Relaxed structures from a DFT study of these cases:
- an O vacancy with added 2 H near the interface of amorphous SiO2 on β-Ga2O3(-201)
- an O vacancy near the interface of amorphous SiO2 on β-Ga2O3(-201)

They can include metastable forms and reference structures, such as a clean host or a free molecule. Learned potentials proposed many of the starting structures, and made any amorphous part.

A periodic cell (Ga60H2O155Si33, charge +2), relaxed in r2SCAN:
250
Lattice="10.5862 0 0 0.3246 10.5813 0 0 0 27.0751" pbc="T T T"
Ga 4.094 6.828 0.324
Ga 7.995 0.6 0.38
Ga 10.27 2.892 0.637
Ga 1.768 4.76 0.691
O 9.786 1.109 0.836
O 3.516 5.161 0.874
O 5.825 7.173 0.895
O 8.056 9.396 0.883
O 8.977 6.547 1.048
O 2.063 0.34 1.234
O 1.421 3.038 1.154
Ga 6.381 8.841 1.295
O 10.764 8.896 1.253
O 6.947 1.644 1.419
O 3.031 8.004 1.379
O 4.116 2.381 1.48
O 6.3 4.481 1.458
O 5.138 10.111 1.506
O 9.078 3.862 1.573
O 0.836 5.981 1.68
Ga 4.566 4.087 2.219
Ga 0.156 0.083 2.275
Ga 5.319 1.212 2.327
Ga 7.448 3.243 2.299
Ga 6.59 6.11 2.323
Ga 9.039 8.457 2.256
Ga 2.48 2.097 2.419
Ga 1.474 7.55 2.421
Ga 3.529 9.61 2.402
Ga 9.7 5.461 2.527
O 7.207 7.999 2.965
O 0.797 1.514 3.334
O 1.711 9.313 3.323
O 9.528 10.053 3.259
O 2.997 3.669 3.427
O 7.965 5.318 3.446
O 5.092 5.678 3.395
O 10.053 7.288 3.408
O 3.5 0.738 3.456
O 5.791 2.876 3.454
O 6.36 0.109 3.639
O 8.529 2.289 3.668
O 10.715 4.389 3.744
O 4.533 8.547 3.675
O 2.313 6.542 3.793
Ga 8.035 0.606 4.152
Ga 10.233 2.685 4.188
Ga 1.848 4.818 4.22
Ga 4.045 6.875 4.242
Ga 6.2 9.043 4.235
Ga 1.554 9.416 5.203
Ga 3.435 0.929 5.29
Ga 5.608 3.077 5.252
Ga 7.788 5.215 5.277
Ga 9.95 7.308 5.266
O 5.103 1.415 5.894
O 7.286 3.558 5.89
O 9.464 5.652 5.914
O 1.028 7.778 5.869
O 3.216 9.844 5.856
O 0.072 0.025 6.013
O 7.9 0.709 6.045
O 6.599 6.405 6.023
O 8.746 8.501 5.985
O 2.281 2.13 6.08
O 10.108 2.805 6.073
O 4.459 4.247 6.086
O 1.684 4.91 6.092
O 3.858 7.031 6.095
O 6.029 9.165 6.067
Ga 8.324 2.447 7.047
Ga 9.412 10.023 7.006
Ga 6.114 0.351 7.102
Ga 0.724 1.543 7.056
Ga 2.913 3.659 7.088
Ga 10.528 4.538 7.089
Ga 5.063 5.793 7.072
Ga 2.091 6.667 7.054
Ga 7.217 7.919 7.066
Ga 4.242 8.8 7.087
O 9.516 1.204 8.068
O 1.132 3.299 8.139
O 3.278 5.408 8.087
O 0.56 6.07 8.14
O 5.462 7.561 8.071
O 2.702 8.189 8.121
O 7.634 9.662 8.062
O 4.874 10.342 8.12
O 6.809 1.863 8.193
O 8.976 3.927 8.187
O 6.092 4.744 8.342
O 8.25 6.837 8.31
O 10.404 8.966 8.289
O 1.702 0.499 8.353
O 3.925 2.618 8.404
Ga 9.957 7.271 8.818
Ga 5.617 3.066 8.926
Ga 7.793 5.151 8.855
Ga 1.528 9.387 8.851
Ga 3.397 0.933 8.967
Ga 9.34 1.345 9.879
Ga 3.075 5.558 9.904
Ga 5.244 7.741 9.899
Ga 7.435 9.782 9.899
Ga 1.02 3.394 9.986
O 4.759 6.043 10.413
O 6.963 8.089 10.45
O 9.103 10.298 10.466
O 0.357 1.816 10.626
O 2.659 3.911 10.628
O 5.923 0.312 10.729
O 2.028 6.813 10.738
O 9.814 7.309 10.695
O 4.156 8.95 10.681
O 1.304 9.456 10.705
O 3.121 1.162 10.797
O 5.664 3.269 10.833
O 7.688 5.192 10.764
O 10.452 4.617 10.852
O 8.267 2.332 11.26
Ga 7.98 7.02 11.61
Ga 10.21 9.182 11.601
Ga 5.623 5.005 11.656
Ga 0.537 6.217 11.67
Ga 2.683 8.38 11.748
Ga 6.397 1.729 11.812
Ga 8.923 4.159 11.795
Ga 1.468 0.692 11.898
Ga 3.526 2.794 12.017
Ga 4.63 10.433 11.952
O 8.661 8.627 12.494
O 6.364 6.378 12.647
O 10.366 0.175 12.668
O 4.791 1.588 12.748
O 2.924 10.006 12.713
O 0.701 7.857 12.829
Ga 9.105 1.424 12.865
O 1.906 2.316 12.94
O 4.241 4.401 12.86
O 1.424 5.163 13.01
O 8.923 5.889 12.972
O 3.659 7.265 12.982
O 5.694 9.353 13.166
O 7.454 0.775 13.309
O 9.617 3.151 13.296
Ga 7.468 9.517 13.515
H 6.809 3.644 13.63
Ga 3.104 5.672 13.59
Ga 0.803 3.553 13.72
Ga 5.391 7.607 13.71
Si 8.399 6.547 14.435
O 7.347 7.803 14.509
Si 0.543 7.878 14.46
O 0.834 9.379 14.941
O 9.76 7.212 15.043
Si 6.938 3.879 15.084
O 1.65 6.862 15.071
O 7.828 5.243 15.313
O 0.656 4.211 15.435
O 4.792 7.221 15.391
O 9.203 0.35 15.681
O 7.683 2.59 15.745
O 3.091 5.129 15.699
O 5.481 3.999 15.77
Si 1.456 5.497 15.949
Si 0.453 10.4 16.12
O 1.084 1.119 16.338
Si 8.083 1.205 16.493
O 3.165 2.76 16.471
Si 4.068 4.084 16.535
Si 4.813 8.019 16.752
O 3.875 9.366 16.852
O 6.806 0.344 16.97
O 6.346 8.45 17.15
Si 2.06 1.962 17.344
H 8.507 4.258 17.287
O 0.887 5.924 17.38
O 0.489 9.49 17.444
O 8.913 1.645 17.818
O 4.21 7.128 17.987
Si 6.701 9.743 18.042
O 4.295 4.553 18.073
O 8.162 4.109 18.187
O 2.967 1.021 18.265
Si 3.769 10.075 18.322
O 1.227 2.928 18.357
O 9.096 6.405 18.675
O 6.405 6.021 18.773
Si 10.739 6.268 18.777
Si 4.771 5.909 18.861
O 5.32 10.079 18.867
Si 8.477 2.608 18.999
Si 0.961 9.19 18.964
O 7.959 9.469 19.034
Si 7.852 5.526 19.17
O 2.551 9.39 19.166
O 0.689 7.648 19.345
O 7.028 2.299 19.603
Si 0.636 3.443 19.784
O 0.481 5.049 19.761
O 10.514 10.105 19.828
O 9.717 2.829 19.96
Si 8.971 9.789 20.274
O 4.27 5.988 20.383
O 7.882 4.883 20.617
O 8.069 0.496 21.041
Si 6.883 1.575 21.089
O 1.458 3.068 21.082
O 5.433 0.915 21.248
O 9.068 8.569 21.325
O 3.268 10.334 21.729
Si 4.367 5.639 21.988
O 7.289 2.733 22.132
Si 7.268 4.35 22.062
O 5.718 4.756 22.142
Si 4.111 0.828 22.193
O 3.554 2.324 22.291
Si 2.343 3.362 22.41
O 3.019 4.829 22.38
O 0.856 8.833 22.548
Si 9.798 8.695 22.787
Si 2.142 9.81 22.847
O 4.516 6.915 22.96
O 8.265 4.97 23.143
O 1.183 0.617 23.346
O 9.234 10.06 23.471
O 9.294 7.386 23.594
O 4.617 0.451 23.672
O 1.427 3.136 23.744
O 3.068 9.2 24.017
Si 8.26 6.248 24.152
O 6.718 6.639 24.278
Si 0.884 1.759 24.427
Si 5.207 7.177 24.443
O 9.887 1.636 24.742
Si 4.4 9.896 24.672
O 5.502 8.747 24.773
Si 8.971 0.266 24.889
O 8.73 5.788 25.604
O 4.251 6.621 25.599
O 7.653 0.726 25.665
O 1.616 1.476 25.857
O 9.926 9.699 25.866
O 4.053 10.549 26.109
O 0.239 7.236 26.295
O 1.797 9.404 26.321
Si 2.234 0.204 26.675
O 10.724 4.629 26.702
Si 0.369 8.79 26.676
Si 9.804 6.041 26.764

A periodic cell (Ga60H2O155Si33, charge +2), relaxed in r2SCAN:
250
Lattice="10.5862 0 0 0.3246 10.5813 0 0 0 27.0751" pbc="T T T"
Ga 4.164 6.905 0.302
Ga 8.074 0.63 0.422
Ga 10.361 2.901 0.644
Ga 1.821 4.815 0.657
O 3.581 5.224 0.833
O 9.865 1.125 0.878
O 5.907 7.228 0.882
O 8.146 9.435 0.96
O 1.532 3.067 1.099
O 8.957 6.478 1.074
O 2.143 0.305 1.231
Ga 6.458 8.887 1.309
O 10.802 8.862 1.309
O 3.148 8.04 1.444
O 7.053 1.692 1.469
O 4.22 2.442 1.485
O 6.399 4.519 1.452
O 5.236 10.176 1.528
O 9.199 3.853 1.641
O 0.923 6.015 1.704
Ga 4.651 4.165 2.191
Ga 0.262 0.122 2.292
Ga 5.415 1.276 2.347
Ga 7.543 3.299 2.337
Ga 6.714 6.155 2.285
Ga 2.578 2.167 2.4
Ga 1.559 7.6 2.422
Ga 9.109 8.539 2.354
Ga 3.622 9.669 2.416
Ga 9.792 5.494 2.535
O 7.283 8.046 3.005
O 0.901 1.585 3.321
O 1.801 9.377 3.346
O 9.641 10.117 3.328
O 3.088 3.744 3.409
O 5.188 5.754 3.362
O 10.124 7.328 3.439
O 3.597 0.818 3.464
O 5.891 2.946 3.475
O 8.051 5.345 3.46
O 6.459 0.177 3.683
O 8.622 2.359 3.736
O 4.62 8.638 3.719
O 0.226 4.459 3.783
O 2.401 6.623 3.821
Ga 8.132 0.677 4.189
Ga 10.342 2.747 4.196
Ga 1.951 4.891 4.218
Ga 4.147 6.944 4.225
Ga 6.294 9.109 4.261
Ga 1.697 9.507 5.219
Ga 3.575 1.03 5.295
Ga 5.748 3.166 5.266
Ga 7.919 5.3 5.288
Ga 10.084 7.393 5.292
O 5.237 1.513 5.93
O 7.414 3.653 5.934
O 9.587 5.745 5.946
O 1.158 7.878 5.895
O 3.352 9.956 5.889
O 6.753 6.507 6.046
O 8.9 8.604 6.028
O 0.241 0.123 6.06
O 8.038 0.804 6.091
O 2.435 2.232 6.105
O 10.254 2.897 6.091
O 4.607 4.343 6.103
O 1.826 5.004 6.101
O 4.003 7.127 6.093
O 6.171 9.266 6.101
Ga 9.574 10.124 7.035
Ga 6.265 0.459 7.13
Ga 0.891 1.648 7.082
Ga 8.477 2.55 7.066
Ga 3.06 3.769 7.099
Ga 10.676 4.638 7.091
Ga 5.21 5.899 7.071
Ga 2.241 6.77 7.051
Ga 7.372 8.022 7.091
Ga 4.397 8.909 7.098
O 9.695 1.316 8.079
O 3.433 5.521 8.092
O 0.712 6.174 8.146
O 5.619 7.665 8.079
O 2.86 8.3 8.122
O 7.789 9.784 8.102
O 6.959 1.971 8.248
O 1.286 3.413 8.155
O 9.135 4.028 8.213
O 5.037 10.453 8.172
O 10.573 9.09 8.332
O 1.891 0.641 8.438
O 4.075 2.744 8.446
O 6.247 4.861 8.364
O 8.411 6.962 8.354
Ga 10.133 7.385 8.846
Ga 5.767 3.197 8.949
Ga 7.955 5.265 8.861
Ga 1.708 9.505 8.87
Ga 3.592 1.064 9.038
Ga 9.56 1.501 9.874
Ga 3.239 5.721 9.904
Ga 5.435 7.851 9.898
Ga 7.611 9.95 9.93
Ga 1.182 3.561 9.993
O 4.934 6.165 10.412
O 7.125 8.271 10.485
O 9.279 10.475 10.496
O 2.827 4.07 10.624
O 4.311 9.067 10.642
O 0.579 1.962 10.663
O 2.18 6.984 10.686
O 10.003 7.463 10.724
O 1.501 9.618 10.724
O 6.052 0.466 10.801
O 7.836 5.337 10.767
O 3.49 1.362 10.95
O 5.756 3.385 10.906
O 10.647 4.788 10.872
O 8.459 2.528 11.161
Ga 8.174 7.19 11.619
Ga 10.403 9.338 11.611
Ga 5.779 5.186 11.712
Ga 0.76 6.367 11.711
Ga 6.657 1.901 11.768
Ga 9.094 4.366 11.798
Ga 2.828 8.507 11.758
Ga 4.837 10.423 11.886
Ga 1.696 0.871 11.982
Ga 3.704 3.071 12.038
O 8.861 8.788 12.521
O 6.557 6.577 12.614
O 10.593 0.325 12.69
O 3.155 10.161 12.722
Ga 9.347 1.595 12.756
O 0.961 8.047 12.832
O 4.415 4.621 12.927
O 3.859 7.448 12.93
O 2.129 2.509 12.985
O 1.719 5.359 13.018
O 9.104 6.067 12.966
O 7.703 0.908 13.097
O 5.212 1.998 13.132
O 9.805 3.303 13.208
O 5.896 9.548 13.22
Ga 7.708 9.689 13.587
Ga 0.97 3.785 13.672
Ga 5.591 7.753 13.72
Ga 3.358 5.946 13.861
H 6.761 3.694 14.093
Si 8.581 6.75 14.447
O 7.463 7.978 14.523
Si 0.75 8.06 14.459
Si 5.842 2.627 14.55
O 9.935 7.464 14.966
O 0.897 9.555 15.008
O 1.809 7.001 15.116
O 4.755 6.918 15.21
O 0.435 4.512 15.261
O 6.74 1.594 15.41
O 8.055 5.579 15.416
O 4.707 3.172 15.552
H 8.687 4.877 15.611
O 9.106 10.497 15.669
O 2.934 5.034 15.759
Si 1.358 5.621 15.939
Si 10.65 10.187 16.243
Si 7.58 0.738 16.476
Si 3.616 3.75 16.571
O 0.509 0.934 16.744
O 2.315 2.821 16.655
Si 4.617 7.585 16.692
O 3.663 8.913 16.739
O 6.112 7.974 17.192
O 6.819 10.407 17.193
O 0.714 6.033 17.323
O 10.617 9.067 17.397
O 8.437 1.56 17.541
Si 1.702 1.657 17.584
O 2.967 0.7 17.839
O 3.93 6.65 17.829
O 4.195 4.15 18.027
O 7.866 3.97 18.132
Si 6.382 9.216 18.196
Si 3.5 9.721 18.159
Si 10.469 6.085 18.724
O 8.852 6.264 18.655
Si 8.102 2.521 18.79
Si 4.573 5.547 18.828
O 6.161 5.813 18.844
Si 0.583 8.917 18.928
O 4.94 9.538 18.91
O 1.189 2.283 18.964
O 2.158 9.29 18.97
Si 7.647 5.264 19.089
O 7.579 8.978 19.243
O 0.234 4.71 19.447
O 6.739 2.036 19.508
O 0.451 7.399 19.454
O 9.347 2.53 19.814
O 10.136 9.855 19.762
Si 0.239 3.173 19.925
O 3.995 5.686 20.326
Si 8.644 9.511 20.354
O 7.736 4.792 20.632
Si 6.638 1.41 21.013
O 7.73 0.233 21.069
O 5.155 0.801 21.194
O 0.756 3.216 21.433
O 8.862 8.361 21.453
O 3.026 10.146 21.642
O 3.087 2.203 21.855
Si 4.188 5.451 21.949
Si 3.776 0.766 22.033
O 7.099 2.571 22.041
Si 7.104 4.196 22.015
O 5.537 4.579 22.119
Si 2.039 3.291 22.415
O 2.833 4.696 22.427
O 0.684 8.675 22.566
Si 1.95 9.674 22.816
O 4.388 6.761 22.881
Si 9.645 8.521 22.863
O 8.045 4.787 23.183
O 1.004 0.497 23.305
O 4.161 0.589 23.601
O 9.115 9.896 23.565
O 9.206 7.195 23.677
O 1.445 2.981 23.901
O 2.891 9.113 24
Si 8.121 6.074 24.17
O 6.613 6.588 24.296
Si 5.122 7.194 24.296
O 5.429 8.802 24.325
Si 0.817 1.598 24.455
Si 4.251 9.866 24.522
O 9.814 1.556 24.768
Si 8.911 0.182 24.924
O 8.607 5.625 25.639
O 4.215 6.833 25.573
O 7.611 0.641 25.736
O 1.562 1.246 25.859
O 9.973 9.716 25.941
O 4.06 10.349 26.065
O 10.69 7.196 26.29
O 1.829 9.208 26.415
Si 2.258 0.032 26.677
O 0.145 4.628 26.721
Si 9.709 5.971 26.75
Si 0.344 8.72 26.719

A periodic cell (Ga60H2O155Si33, charge +4), relaxed in r2SCAN:
250
Lattice="10.5862 0 0 0.3246 10.5813 0 0 0 27.0751" pbc="T T T"
Ga 8.002 0.605 0.335
Ga 4.093 6.839 0.312
Ga 10.281 2.892 0.566
Ga 1.767 4.769 0.641
O 9.787 1.115 0.816
O 3.513 5.172 0.868
O 5.827 7.178 0.887
O 8.063 9.406 0.863
O 8.973 6.519 0.991
O 1.417 3.055 1.137
O 2.055 0.345 1.227
Ga 6.388 8.848 1.241
O 10.755 8.89 1.238
O 6.959 1.634 1.403
O 6.304 4.485 1.428
O 3.046 8.002 1.396
O 4.111 2.385 1.462
O 5.148 10.112 1.506
O 9.1 3.842 1.551
O 0.859 5.964 1.689
Ga 0.157 0.105 2.237
Ga 7.456 3.246 2.24
Ga 4.567 4.093 2.179
Ga 9.041 8.487 2.242
Ga 5.325 1.221 2.289
Ga 6.604 6.113 2.288
Ga 2.473 2.108 2.392
Ga 1.461 7.562 2.382
Ga 3.528 9.622 2.372
Ga 9.704 5.461 2.46
O 7.213 8.018 2.949
O 9.532 10.077 3.246
O 0.791 1.53 3.323
O 1.716 9.317 3.298
O 3.486 0.746 3.445
O 5.792 2.885 3.419
O 3 3.672 3.426
O 7.981 5.337 3.411
O 5.104 5.68 3.374
O 10.057 7.308 3.387
O 6.344 0.145 3.65
O 8.504 2.329 3.661
O 4.516 8.589 3.706
O 10.687 4.428 3.751
O 2.287 6.58 3.815
Ga 8.03 0.637 4.104
Ga 10.216 2.713 4.129
Ga 1.834 4.835 4.157
Ga 4.043 6.888 4.166
Ga 6.21 9.059 4.193
Ga 1.597 9.393 5.15
Ga 5.638 3.073 5.205
Ga 7.82 5.216 5.233
Ga 9.981 7.308 5.234
Ga 3.453 0.929 5.261
O 5.101 1.434 5.903
O 7.294 3.579 5.892
O 9.474 5.679 5.927
O 1.038 7.8 5.918
O 3.212 9.866 5.907
O 0.117 0.001 5.953
O 7.919 0.737 6.021
O 10.101 2.821 6.046
O 6.655 6.435 5.991
O 3.896 7.023 6.047
O 8.8 8.509 6.011
O 2.296 2.104 6.109
O 4.495 4.21 6.11
O 1.682 4.894 6.071
O 6.079 9.199 6.055
Ga 0.701 1.548 6.939
Ga 9.441 10.058 6.919
Ga 5.11 5.811 6.979
Ga 2.129 6.62 6.979
Ga 4.325 8.797 7.011
Ga 6.142 0.366 7.072
Ga 8.343 2.463 7.06
Ga 2.9 3.662 7.059
Ga 10.526 4.551 7.082
Ga 7.268 7.939 7.051
O 9.608 1.134 8.005
O 3.289 5.387 8.049
O 5.532 7.594 8.023
O 6.798 1.894 8.144
O 2.839 8.088 8.108
O 7.686 9.738 8.097
O 4.865 10.358 8.136
O 1.091 3.288 8.171
O 8.982 3.96 8.17
O 0.593 6.096 8.16
O 6.108 4.82 8.294
O 8.285 6.897 8.337
O 3.858 2.627 8.416
O 10.44 9.06 8.384
O 1.583 0.489 8.482
Ga 5.572 3.124 8.684
Ga 7.814 5.197 8.815
Ga 9.992 7.304 8.836
Ga 1.683 9.222 8.79
Ga 3.378 0.935 8.98
Ga 10.286 0.531 9.588
Ga 3.06 5.589 9.843
Ga 5.322 7.832 9.827
Ga 7.516 9.973 9.925
Ga 0.922 3.4 10.01
O 4.726 6.159 10.359
O 7.012 8.247 10.447
O 5.666 3.441 10.649
O 2.601 3.954 10.624
O 1.188 9.64 10.583
O 7.684 5.31 10.732
O 2.034 6.881 10.713
O 9.867 7.315 10.735
O 4.178 8.985 10.651
O 9.164 10.534 10.669
O 3.131 1.183 10.831
O 0.238 1.845 10.8
H 6.609 3.188 10.781
O 5.992 0.413 10.87
O 10.418 4.588 11.005
Ga 5.57 5.173 11.628
Ga 7.976 7.096 11.581
O 7.912 2.648 11.709
Ga 0.608 6.186 11.7
Ga 10.291 9.106 11.728
Ga 2.818 8.295 11.784
Ga 8.819 4.295 11.898
Ga 4.682 10.425 11.924
Ga 1.546 0.681 12.046
Ga 3.528 2.842 11.988
Ga 9.175 1.292 12.296
Ga 6.446 1.542 12.289
O 8.717 8.576 12.55
O 6.398 6.483 12.607
O 2.987 9.928 12.703
O 10.47 0.11 12.756
O 4.739 1.627 12.824
O 4.304 4.422 12.827
O 0.799 7.835 12.849
O 1.995 2.301 12.989
O 1.537 5.14 13.023
O 3.759 7.208 12.968
O 8.89 5.811 13.084
O 5.787 9.393 13.205
O 7.68 0.66 13.382
O 9.759 2.993 13.4
Ga 7.574 9.451 13.648
Ga 3.193 5.672 13.72
Ga 5.449 7.652 13.749
Ga 0.955 3.546 13.788
H 9.233 2.978 14.225
Si 0.653 7.861 14.499
Si 8.466 6.521 14.55
O 7.403 7.766 14.595
O 9.859 7.202 15.048
O 0.949 9.355 14.963
O 1.765 6.808 15.056
O 4.761 7.245 15.374
O 0.732 4.21 15.465
O 7.933 5.274 15.505
O 9.253 0.277 15.705
O 7.806 2.586 15.719
O 3.187 5.071 15.752
Si 1.545 5.482 16.009
Si 0.524 10.4 16.124
O 5.65 4.027 16.177
O 1.116 1.157 16.297
Si 7.26 4.024 16.264
Si 8.132 1.138 16.486
O 3.244 2.724 16.58
Si 4.113 4.06 16.723
Si 4.761 8.049 16.746
O 3.828 9.395 16.848
O 6.796 0.327 16.88
O 6.299 8.467 17.123
Si 2.05 1.958 17.388
O 0.939 5.978 17.381
O 0.575 9.509 17.444
O 8.867 1.605 17.842
O 7.805 4.056 17.919
O 4.119 7.139 17.937
Si 6.68 9.761 18.011
O 4.157 4.587 18.245
O 2.853 0.972 18.347
O 1.191 2.95 18.341
Si 3.729 10.05 18.355
O 9.068 6.225 18.558
O 6.323 6.089 18.654
Si 10.705 6.257 18.76
O 5.302 10.104 18.835
Si 8.324 2.664 18.899
Si 4.697 5.994 18.897
Si 7.736 5.468 19.019
Si 0.953 9.189 18.987
O 7.955 9.505 18.979
O 2.555 9.291 19.2
O 0.53 7.676 19.324
O 6.914 2.267 19.541
O 9.571 3.062 19.788
Si 0.562 3.49 19.751
O 0.565 5.101 19.76
O 10.512 10.149 19.804
Si 8.962 9.831 20.237
O 4.257 6.16 20.414
O 7.713 4.85 20.473
O 8.063 0.545 20.987
Si 6.833 1.573 21.051
O 1.275 3.035 21.09
O 5.412 0.868 21.255
O 9.038 8.609 21.284
O 3.237 10.316 21.707
Si 7.179 4.371 21.974
Si 4.294 5.669 21.984
O 3.488 2.334 22.13
O 7.229 2.758 22.066
O 5.63 4.762 22.106
Si 4.057 0.839 22.158
Si 2.272 3.357 22.34
O 2.934 4.833 22.271
O 0.827 8.834 22.514
Si 9.769 8.717 22.748
Si 2.111 9.807 22.828
O 8.203 5.041 22.999
O 4.443 6.912 22.988
O 1.149 0.616 23.324
O 9.224 10.089 23.438
O 9.248 7.42 23.557
O 4.505 0.535 23.675
O 1.441 3.13 23.73
O 3.028 9.214 24.015
Si 8.22 6.262 24.077
O 6.683 6.646 24.279
Si 0.878 1.761 24.406
Si 5.181 7.209 24.429
Si 4.364 9.923 24.646
O 9.881 1.657 24.742
O 5.487 8.789 24.702
Si 8.963 0.284 24.855
O 8.733 5.749 25.505
O 7.641 0.738 25.635
O 4.23 6.677 25.602
O 1.603 1.469 25.844
O 9.915 9.716 25.845
O 4.044 10.529 26.116
O 10.801 7.237 26.263
O 1.787 9.392 26.332
Si 0.346 8.79 26.646
Si 2.221 0.199 26.657
O 10.724 4.634 26.667
Si 9.776 6.031 26.683
